Computed values

Task: estimate the HSE06 ΔSCF on r2SCAN+rVV10 geometries result for an N atom (in C6H18HfN3; bonded to 2 C and Hf; one of 3 alike) of the adsorbed product of the step O-H* + HfCp(NMe2)3 → O-Hf(NMe2)3* + CpH on (101) face of alpha-cristobalite SiO<sub>2</sub> carrying 4.9 hydroxyls per square nanometre as single silanols (at a coverage of 0.61/nm²) (remark: not checked against measurements; the product may have lower forms).
Answer: nitrogen 1s binding energy relative to that of N bonded to 2 C and one Hf in cyclopentadienyl tris(dimethylamino)hafnium vapour 0.18 eV